DFT results

HCHO/W(110), clean surface, molecular adsorbate, areal density 0.88 nm⁻² by vdW-DF2 → min. d(O–W), adsorbate O to surface W 2.13 angstrom
aqueous cleavage of the Si-O bond of Si(OH)2(O⁻)-OSiH3 (a cluster model of SiO2 in an alkali) by acid hydrolysis with H3O⁺, 3 additional explicit H₂O, etchant at 1 mol L⁻¹, associative reaction path by B3LYP-D4/C-PCM (remark: this method missed its lab check) → Gibbs free energy at 25 °C of the upper point relative to the lower point (points taken from the ωB97M-V barrier) 90.2 kJ/mol
O2 interstitial in amorphous InGaZnO4 with a low mass density of 5.53 g cm⁻³, charge -2, as a peroxide ion, with O bonded to Ga at 2.00 Å, Ga at 2.12 Å, and O bonded to Ga at 2.02 Å, In at 2.21 Å by r²SCAN (remark: a learned potential made the glass) → oxygen–oxygen bond length 1.496 angstrom, highest harmonic LVM wavenumber of the defect in a rigid host 834 cm^-1, mean atoms-in-molecules (AIM) charge of that oxygen -0.73 e
gas-phase reaction Te(vinyl)2 → Te(vinyl) + vinyl by r2SCAN-D4//PBE0-D3(BJ) (remark: not checked against measurements) → ΔH_diss(298 K) of the bond 239.0 kJ/mol